First-principles data

Within r²SCAN+rVV10 shifted to the HSE06 gap, C$_{8}$H$_{6}$ClNO$_{2}$ (space group P2$_{1}$2$_{1}$2$_{1}$) is found to have a static refractive index n(0) of 1.82, an optical permittivity ε$_{opt}$ of 3.31, a n(589 nm) of 1.87, a long-wavelength refractive-index anisotropy of 0.159, a Δn at 589 nm of 0.169 and an Abbe's number of 20.
PbSnS$_{2}$ (space group Pmc2$_{1}$) was studied in r²SCAN shifted to the HSE06 gap + spin-orbit coupling, where its static refractive index n(0) equals 3.51, its optical permittivity ε$_{opt}$ equals 12.4, its n(589 nm) equals 4.38, its long-wavelength refractive-index anisotropy equals 0.247, its Δn at 589 nm equals 0.275 and its photon energy hν at the 1 per micron onset of direct absorption equals 1.36 eV.
Within r²SCAN shifted to the HSE06 gap, PrNdO$_{2}$(CN$_{2}$) (space group P3m1) is found to have a static refractive index n(0) of 1.97, an optical permittivity ε$_{opt}$ of 3.87, a n(589 nm) of 2.01, a long-wavelength refractive-index anisotropy of 0.294, a Δn at 589 nm of 0.323 and an Abbe's number of 34.
Within r²SCAN+rVV10 shifted to the HSE06 gap, Ba$_{3}$Bi$_{2}$Se$_{6}$ (space group C2/m) is found to have a static refractive index n(0) of 2.87, an optical permittivity ε$_{opt}$ of 8.22, a n(589 nm) of 3.42, a long-wavelength refractive-index anisotropy of 0.225, a Δn at 589 nm of 0.597 and a photon energy hν at the 1 per micron onset of direct absorption of 1.94 eV.
GeAt$_{2}$ (space group P$\bar{3}$m1) was studied in r²SCAN+rVV10 shifted to the HSE06 gap, where its static refractive index n(0) equals 3.15, its optical permittivity ε$_{opt}$ equals 9.92, its n(589 nm) equals 3.88, its long-wavelength refractive-index anisotropy equals 0.139, its Δn at 589 nm equals 0.342 and its photon energy hν at the 1 per micron onset of direct absorption equals 2.05 eV.
Within r²SCAN shifted to the HSE06 gap + spin-orbit coupling, LuBiSe3 (space group R3m) is found to have a static refractive index n(0) of 3.49, an optical permittivity ε$_{opt}$ of 12.2, a n(589 nm) of 3.77, a long-wavelength refractive-index anisotropy of 0.279, a Δn at 589 nm of 0.058 and a photon energy hν at the 1 per micron onset of direct absorption of 0.74 eV.
Within r²SCAN+rVV10 shifted to the HSE06 gap, RbK4Br5 (space group I4/mmm) is found to have a static refractive index n(0) of 1.61, an optical permittivity ε$_{opt}$ of 2.59, a n(589 nm) of 1.63, a long-wavelength refractive-index anisotropy of 0.000, a Δn at 589 nm of 0.000 and an Abbe's number of 39.
Within r²SCAN+rVV10 shifted to the HSE06 gap, CsKIn2Cl4 (space group P2/m) is found to have a static refractive index n(0) of 1.86, an optical permittivity ε$_{opt}$ of 3.45, a n(589 nm) of 1.92, a long-wavelength refractive-index anisotropy of 0.005, a Δn at 589 nm of 0.004 and an Abbe's number of 18.
Cs3RbCd2Sn2 (space group Pm) was studied in r²SCAN shifted to the HSE06 gap, where its static refractive index n(0) equals 3.16, its optical permittivity ε$_{opt}$ equals 10.0, its n(589 nm) equals 3.70, its long-wavelength refractive-index anisotropy equals 0.641, its Δn at 589 nm equals 1.507 and its photon energy hν at the 1 per micron onset of direct absorption equals 0.75 eV.
In2Se3 (space group C2/m) was studied in r²SCAN+rVV10 shifted to the HSE06 gap, where its static refractive index n(0) equals 3.03, its optical permittivity ε$_{opt}$ equals 9.21, its n(589 nm) equals 3.39, its long-wavelength refractive-index anisotropy equals 0.082, its Δn at 589 nm equals 0.232 and its photon energy hν at the 1 per micron onset of direct absorption equals 1.21 eV. Experiment gives In2Se3 (phase not stated) an electronic permittivity of 9.53.
RbNpSe$_{2}$ (space group R$\bar{3}$m) was studied in r²SCAN+rVV10 shifted to the HSE06 gap, where its static refractive index n(0) equals 2.41, its optical permittivity ε$_{opt}$ equals 5.80, its n(589 nm) equals 2.75, its long-wavelength refractive-index anisotropy equals 0.445, its Δn at 589 nm equals 0.970 and its photon energy hν at the 1 per micron onset of direct absorption equals 1.67 eV.
Ta$_{2}$Se$_{3}$S$_{6}$ (space group P$\bar{1}$) was studied in r²SCAN+rVV10 shifted to the HSE06 gap, where its static refractive index n(0) equals 3.06, its optical permittivity ε$_{opt}$ equals 9.37, its n(589 nm) equals 3.79, its long-wavelength refractive-index anisotropy equals 0.529, its Δn at 589 nm equals 1.176 and its photon energy hν at the 1 per micron onset of direct absorption equals 1.46 eV.
BiCrF$_{6}$ (space group R$\bar{3}$) was studied in r²SCAN+U shifted to the HSE06 gap, where its static refractive index n(0) equals 1.64, its optical permittivity ε$_{opt}$ equals 2.68, its n(589 nm) equals 1.66, its long-wavelength refractive-index anisotropy equals 0.014, its Δn at 589 nm equals 0.016 and its Abbe's number equals 45.
RbBi(SeO$_{4}$)$_{2}$ (space group P$\bar{3}$) was studied in r²SCAN shifted to the HSE06 gap + spin-orbit coupling, where its static refractive index n(0) equals 1.79, its optical permittivity ε$_{opt}$ equals 3.22, its n(589 nm) equals 1.84, its long-wavelength refractive-index anisotropy equals 0.050, its Δn at 589 nm equals 0.055 and its Abbe's number equals 25.
LiCeEuSe$_{3}$ (space group Cmcm) was studied in r²SCAN+rVV10 shifted to the HSE06 gap, where its static refractive index n(0) equals 2.57, its optical permittivity ε$_{opt}$ equals 6.59, its n(589 nm) equals 2.23, its long-wavelength refractive-index anisotropy equals 0.151, its Δn at 589 nm equals 0.069 and its photon energy hν at the 1 per micron onset of direct absorption equals 1.46 eV.
Tl$_{2}$CuAsO$_{4}$ (space group P2$_{1}$) was studied in r²SCAN shifted to the HSE06 gap, where its static refractive index n(0) equals 2.13, its optical permittivity ε$_{opt}$ equals 4.54, its n(589 nm) equals 2.23, its long-wavelength refractive-index anisotropy equals 0.066, its Δn at 589 nm equals 0.096 and its Abbe's number equals 15.
Within r²SCAN+rVV10 shifted to the HSE06 gap, Cs2Li2HfTe4 (space group C222) is found to have a static refractive index n(0) of 2.23, an optical permittivity ε$_{opt}$ of 4.96, a n(589 nm) of 2.40, a long-wavelength refractive-index anisotropy of 0.009, a Δn at 589 nm of 0.023 and a photon energy hν at the 1 per micron onset of direct absorption of 3.09 eV.
BiCuSCl$_{2}$ (space group Cmcm) was studied in r²SCAN shifted to the HSE06 gap, where its static refractive index n(0) equals 2.64, its optical permittivity ε$_{opt}$ equals 6.99, its n(589 nm) equals 2.98, its long-wavelength refractive-index anisotropy equals 0.168, its Δn at 589 nm equals 0.347 and its photon energy hν at the 1 per micron onset of direct absorption equals 2.10 eV.
CuC$_{10}$N$_{2}$H$_{8}$Br$_{4}$ (space group P$\bar{1}$) was studied in r²SCAN+rVV10 shifted to the HSE06 gap, where its static refractive index n(0) equals 1.85, its optical permittivity ε$_{opt}$ equals 3.44, its n(589 nm) equals 1.91, its long-wavelength refractive-index anisotropy equals 0.237, its Δn at 589 nm equals 0.230 and its Abbe's number equals 20.
PbClF (space group Pnma) was studied in r²SCAN shifted to the HSE06 gap + spin-orbit coupling, where its static refractive index n(0) equals 2.08, its optical permittivity ε$_{opt}$ equals 4.34, its n(589 nm) equals 2.15, its long-wavelength refractive-index anisotropy equals 0.032, its Δn at 589 nm equals 0.033 and its Abbe's number equals 21. In experiments on PbClF (P4/nmm), the refractive index is 2.15 (single crystal, at 420 nm).
ThCoBi (space group F$\bar{4}$3m) was studied in r²SCAN shifted to the HSE06 gap, where its static refractive index n(0) equals 4.34, its optical permittivity ε$_{opt}$ equals 18.8, its n(589 nm) equals 4.77, its photon energy hν at the 1 per micron onset of direct absorption equals 1.72 eV, its calculated E$_{onset}$ − E$_{g}$ equals 0.63 eV and its photon energy hν at the 10 per micron onset of direct absorption equals 1.79 eV.
ilmenite-type NiMnO$_{3}$ (space group R$\bar{3}$) was studied in r²SCAN+U shifted to the HSE06 gap, where its static refractive index n(0) equals 2.51, its optical permittivity ε$_{opt}$ equals 6.32, its n(589 nm) equals 2.68, its long-wavelength refractive-index anisotropy equals 0.052, its Δn at 589 nm equals 0.063 and its Abbe's number equals 11.
Within r²SCAN+rVV10 shifted to the HSE06 gap, Ba$_{4}$TiAs$_{4}$ (space group P4$_{2}$/nmc) is found to have a static refractive index n(0) of 2.95, an optical permittivity ε$_{opt}$ of 8.69, a n(589 nm) of 3.80, a long-wavelength refractive-index anisotropy of 0.101, a Δn at 589 nm of 0.485 and a photon energy hν at the 1 per micron onset of direct absorption of 1.35 eV.
AgGaAl$_{4}$S$_{8}$ (space group P$\bar{4}$2m) was studied in r²SCAN shifted to the HSE06 gap, where its static refractive index n(0) equals 2.20, its optical permittivity ε$_{opt}$ equals 4.85, its n(589 nm) equals 2.28, its long-wavelength refractive-index anisotropy equals 0.042, its Δn at 589 nm equals 0.049 and its Abbe's number equals 21.
Within r²SCAN+rVV10 shifted to the HSE06 gap, C$_{13}$H$_{12}$Br$_{2}$N$_{2}$OZn (space group P$\bar{1}$) is found to have a static refractive index n(0) of 1.83, an optical permittivity ε$_{opt}$ of 3.34, a n(589 nm) of 1.90, a long-wavelength refractive-index anisotropy of 0.248, a Δn at 589 nm of 0.326 and an Abbe's number of 12.
Within r²SCAN shifted to the HSE06 gap, NaCaHoH$_{6}$ (space group P$\bar{6}$) is found to have a static refractive index n(0) of 1.97, an optical permittivity ε$_{opt}$ of 3.90, a n(589 nm) of 2.04, a long-wavelength refractive-index anisotropy of 0.010, a Δn at 589 nm of 0.002 and an Abbe's number of 20.
Ra$_{2}$Mn$_{2}$OSe$_{2}$F$_{2}$ (space group I4/mmm) was studied in r²SCAN shifted to the HSE06 gap, where its static refractive index n(0) equals 2.16, its optical permittivity ε$_{opt}$ equals 4.65, its n(589 nm) equals 2.25, its long-wavelength refractive-index anisotropy equals 0.075, its Δn at 589 nm equals 0.102 and its Abbe's number equals 15.
CaV2O4 (space group P1) was studied in r²SCAN+U shifted to the HSE06 gap, where its static refractive index n(0) equals 2.05, its optical permittivity ε$_{opt}$ equals 4.20, its n(589 nm) equals 2.15, its long-wavelength refractive-index anisotropy equals 0.050, its Δn at 589 nm equals 0.074 and its photon energy hν at the 1 per micron onset of direct absorption equals 2.52 eV.
Within r²SCAN shifted to the HSE06 gap, Tl2Pd3(P2O7)2 (space group Imma) is found to have a static refractive index n(0) of 1.84, an optical permittivity ε$_{opt}$ of 3.39, a n(589 nm) of 1.89, a long-wavelength refractive-index anisotropy of 0.033, a Δn at 589 nm of 0.047 and an Abbe's number of 25.
KC2N2I (space group C2/m) was studied in r²SCAN+rVV10 shifted to the HSE06 gap, where its static refractive index n(0) equals 1.73, its optical permittivity ε$_{opt}$ equals 2.99, its n(589 nm) equals 1.76, its long-wavelength refractive-index anisotropy equals 0.553, its Δn at 589 nm equals 0.601 and its Abbe's number equals 30.
RaMg$_{2}$As$_{2}$ (space group P$\bar{3}$m1) was studied in r²SCAN+rVV10 shifted to the HSE06 gap, where its static refractive index n(0) equals 2.83, its optical permittivity ε$_{opt}$ equals 8.02, its n(589 nm) equals 3.48, its long-wavelength refractive-index anisotropy equals 0.085, its Δn at 589 nm equals 0.219 and its photon energy hν at the 1 per micron onset of direct absorption equals 1.93 eV.
MgRh$_{2}$O$_{4}$ (space group Pnma) was studied in r²SCAN shifted to the HSE06 gap, where its static refractive index n(0) equals 2.60, its optical permittivity ε$_{opt}$ equals 6.77, its n(589 nm) equals 2.77, its long-wavelength refractive-index anisotropy equals 0.040, its Δn at 589 nm equals 0.072 and its Abbe's number equals 12.